Calculated properties

CuAg2AsO4 [P1] by DFT (r2SCAN) (remark: signs depend on the cell's orientation) -> r23 -4.56 pm/V, r61 -4.00 pm/V, r63 -3.60 pm/V, r33 -3.35 pm/V, r52 -3.34 pm/V, r21 2.55 pm/V
BaSrTeS [R3m] by r2SCAN and r2SCAN+rVV10 (remark: signs depend on the cell's orientation) -> r51 0.49 pm/V, r13 0.44 pm/V, r22 -0.26 pm/V, r33 0.11 pm/V
Mg2Si5N8 [Cc] by DFT (r2SCAN) (remark: signs depend on the cell's orientation) -> r23 0.06 pm/V, r62 0.05 pm/V, r42 0.04 pm/V, r31 0.00 pm/V
Ca8N4Se [F-43m] by DFT (r2SCAN) (remark: signs depend on the cell's orientation) -> r41 3.33 pm/V